First-principles data

Formula & Space group & Case & Method & Remark & Formation energy from the elements [eV atom⁻¹] & measured \\
\hline
antifluorite Na$_2$Se & - & - & rSCAN & doubtful: it includes the strain energy of another functional's geometry & -1.2 & formation enthalpy -341.4 kJ/mol (298 K) \\
monoclinic ordered GaSb$_{0.75}$As$_{0.25}$ & Cm & - & GGA-PBEsol & doubtful: it includes the strain energy of another functional's geometry & -0.1 & - \\
RbCaYTe3 & Cmcm & - & MACE-MPA-0 (machine-learned potential) & - & -1.3 & - \\
Fe2Co3Ni3 & P-4m2 & - & GGA-PBEsol & doubtful: it includes the strain energy of another functional's geometry & 0.0 & - \\
hexagonal HfZrCN & P-6m2 & 2/2 SL & MACE-MPA-0 (machine-learned potential) & - & -1.3 & - \\
orthorhombic TaNbCN & Pmm2 & 2/2 SL & GGA-PBE & - & -0.7 & - \\
MoTaSe4 & P-6m2 & - & rev-vdW-DF2 & doubtful: it includes the strain energy of another functional's geometry & -0.7 & - \\
NbN & I41md & - & MACE-MPA-0 (machine-learned potential) & - & -1.0 & NbN (phase not stated): formation enthalpy -56.2 kcal/mol (298 K) \\
InTe (indium telluride) & - & freestanding sheet & PBE+D3(BJ) & - & -0.2 & - \\
MoTe$_2$ (molybdenum telluride) & - & freestanding sheet & MACE-MPA-0 (machine-learned potential) & doubtful: it includes the strain energy of another functional's geometry & -0.3 & - \\
monoclinic ordered Hf$_{0.5}$Ti$_{0.5}$C & C2/m & - & GGA-PBE & - & -0.9 & - \\
TaNbAsP & Imm2 & - & PET-OMAD-S (machine-learned potential) & - & -0.9 & - \\
cubic ordered Si$_{0.5}$Ge$_{0.5}$O$_2$ & F-43m & - & r²SCAN & doubtful: it includes the strain energy of another functional's geometry & -2.2 & - \\
orthorhombic PdNiGe$_2$ (palladium nickel germanide) & Pmc2$_1$ & - & r²SCAN & doubtful: it includes the strain energy of another functional's geometry & -0.3 & - \\
trigonal TiWSeS & P3m1 & - & r²SCAN & - & -0.5 & - \\
trigonal SrCd$_2$As$_2$ (strontium cadmium arsenide) & P-3m1 & - & LDA & doubtful: it includes the strain energy of another functional's geometry & -0.7 & - \\
PdPtGe2 & Pmc21 & 1 + 1 superlattice & MS2 & doubtful: it includes the strain energy of another functional's geometry & -0.5 & - \\
Pb4TeSSe2 & P21/m & 2 + 2 superlattice & revPBE & doubtful: it includes the strain energy of another functional's geometry & -0.5 & - \\
tetragonal NaAgCl$_2$ (sodium silver chloride) & P4/mmm & 1/1 SL & BLYP & - & -1.2 & - \\
monoclinic W$_4$S$_4$Se$_3$Te & Pm & - & LDA & doubtful: it includes the strain energy of another functional's geometry & -0.7 & - \\
rhombohedral B$_2$NAs & R3m & - & GGA-PBE & - & 0.2 & - \\
3R-MoSSe & R3m & - & PBE+D3(BJ) & - & -0.8 & - \\
Sc2GaN3 & Immm & - & GGA-PBE & - & -1.2 & - \\
WSSe & - & freestanding sheet & GGA-PBE & doubtful: it includes the strain energy of another functional's geometry & -0.7 & - \\
Fe2Pt4CuNi & P4/mmm & 1 + 1 superlattice & r²SCAN & not the ground state; doubtful: it includes the strain energy of another functional's geometry & -0.3 & - \\
tetragonal Ag$_4$TiSe$_4$ (silver titanium selenide) & I-42m & - & GGA-PBE & doubtful: it includes the strain energy of another functional's geometry & -0.4 & - \\
monoclinic GaInO$_3$ (gallium indium oxide) & Cm & - & LAK & doubtful: it includes the strain energy of another functional's geometry & -2.0 & - \\
monoclinic intermetallic PtAg$_2$Au$_2$ & P2/m & 1/1 SL & GGA-PBE & doubtful: it includes the strain energy of another functional's geometry & 0.0 & - \\
monoclinic LiGaSeS & P2/m & 1/1 SL & PET-OMAD-S+D3(BJ) (machine-learned potential) & - & -0.9 & - \\
hexagonal LaTeF & P6$_3$mc & - & r²SCAN & - & -2.9 & - \\
tetragonal PbSnF$_2$I$_2$ & P4mm & - & LDA & doubtful: it includes the strain energy of another functional's geometry & -1.7 & - \\
trigonal Cd$_2$MnNiS$_4$ (cadmium manganese nickel sulfide) & P3m1 & 2/2 SL & GGA-PBE & - & -0.4 & - \\